DFT results

formula & symmetry & system & functional & remark & result \\
\hline
In2 La2 Pd1 & C2/m, #12 & (001) surface, thickness t = 11.3 Å & HSE & - & density of states within about 0.2 eV of the Fermi level 0.749 states/eV per atom \\
Ca1 Ga2 Pt2 & I4/mmm, #139 & (100) surface, thickness t = 8.2 Å & r2SCAN+rVV10 & - & density of states within about 0.2 eV of the Fermi level 0.407 states/eV per atom \\
Cu1 La2 Pd1 & Amm2, #38 & (010) surface, thickness t = 3.9 Å & r²SCAN & - & density of states within about 0.2 eV of the Fermi level 1.206 states/eV per atom \\
Ba1 In6 Ir4 & - & film, in (001) orientation,, slab thickness of about 10 Å, surface indexed in the ordered cell & GGA-PBEsol & - & density of states within about 0.2 eV of the Fermi level 0.700 states/eV per atom \\
La6NiSn2 & Fm-3m & - & r²SCAN & - & density of states within about 0.2 eV of the Fermi level 0.899 states/eV per atom \\
Al3 Ru1 Ti2 & P63/mmc, #194 & (10-10) surface, thickness t = 8.8 Å & HISS+SOC & - & density of states within about 0.2 eV of the Fermi level 0.619 states/eV per atom \\
Ge2 Ru2 Yb1 & I4/mmm, #139 & (100) surface, thickness t = 10.5 Å & r2SCAN+SOC & doubtful: the average over energy may be far from the value at the Fermi level itself, and can even change the other way & density of states within about 0.2 eV of the Fermi level 2.757 states/eV per atom \\
MgTiZn2 & Fm-3m & (110) surface, 8.9 Å film & mBEEF & doubtful & density of states within about 0.2 eV of the Fermi level 0.724 states/eV per atom \\
Fe1 Ta4 Zn1 & P4/mcc, #124 & (101) surface, thickness t = 5.8 Å & DFT-LDA & - & density of states within about 0.2 eV of the Fermi level 1.079 states/eV per atom \\
Cu1 Ge2 La2 Pd1 & P-6m2, #187 & (11-20) surface, thickness t = 4.3 Å & r²SCAN & - & density of states within about 0.2 eV of the Fermi level 1.000 states/eV per atom \\
Sc2PBi & R-3m & (11-20) surface, 7.6 Å film & r2SCAN+SOC & - & density of states within about 0.2 eV of the Fermi level 0.358 states/eV per atom \\
Al3 La1 Sc2 & P4/mmm, #123 & (110) surface, thickness t = 4.9 Å & r2SCAN+SOC & - & density of states within about 0.2 eV of the Fermi level 0.683 states/eV per atom \\
Cu1 Ni5 & P-6m2, #187 & - & HSE & - & density of states within about 0.2 eV of the Fermi level 0.303 states/eV per atom; spin polarisation near the Fermi level -26.70 %; largest spin moment on one atom 1.067 μB \\
Ru3CoNiAl5 & P4mm & (110) surface, 6.3 Å film & GGA-PBEsol & - & density of states within about 0.2 eV of the Fermi level 0.902 states/eV per atom \\
Al5 Ga1 & P-3m1, #164 & (10-10) surface, thickness t = 7.4 Å & r²SCAN & - & density of states within about 0.2 eV of the Fermi level 0.396 states/eV per atom \\
ordered InP0.4Sb0.6 & Immm, #71 & (010) surface, thickness t = 5.8 Å & r2SCAN+SOC & - & density of states within about 0.2 eV of the Fermi level 0.545 states/eV per atom \\
Ga1 Ir1 Y1 & Pnma, #62 & (001) surface, thickness t = 15.4 Å & DFT-LDA & - & density of states within about 0.2 eV of the Fermi level 0.655 states/eV per atom \\
BaSrPt & P3m1 & - & r²SCAN & - & density of states within about 0.2 eV of the Fermi level 0.409 states/eV per atom \\
In2 Ir1 Sr1 & Cmcm, #63 & (001) surface, thickness t = 16.1 Å & r2SCAN+SOC & - & density of states within about 0.2 eV of the Fermi level 0.520 states/eV per atom \\
LaInO & P4/nmm & (100) surface, 6.1 Å film & HSE & doubtful & density of states within about 0.2 eV of the Fermi level 0.348 states/eV per atom \\
Ba1 Ga2 Ni1 & R-3m, #166 & (11-20) surface, thickness t = 4.1 Å & r²SCAN & - & density of states within about 0.2 eV of the Fermi level 0.819 states/eV per atom \\
Al2 Mo1 Ru3 & P4/mmm, #123 & (110) surface, thickness t = 8.4 Å & GGA-PBEsol & doubtful: this method may have relaxed the cell to another structure than the given one & density of states within about 0.2 eV of the Fermi level 0.925 states/eV per atom \\
SrPd2In & P63/mmc & - & DFT-LDA & - & density of states within about 0.2 eV of the Fermi level 0.481 states/eV per atom \\
Li1 O3 & Imm2, #44 & (010) surface, thickness t = 5.0 Å & r²SCAN & - & density of states within about 0.2 eV of the Fermi level 0.190 states/eV per atom \\